Simulation summary

| Compound | Space group | Theory | Remark | Mixing energy relative to SnO2 and TiO2 in the Pa-3 structure [meV atom⁻¹] |
|---|---|---|---|---|
| rhombohedral TiSn3O8 | R-3 | LAK | doubtful: it includes the strain energy of another functional's geometry | 5.571 |
| monoclinic TiSnO4 | P21/c | rigid-ion Morse (force field) | doubtful: the cell and its end members may not have kept one structure | -17.43 |